Calculated properties

Compound; Symmetry; System; Theory; Valence band maximum below the vacuum level [eV]
AlBN2(100) surface; P-4m2; film 12.6 angstroms in thickness; r²SCAN; 5.8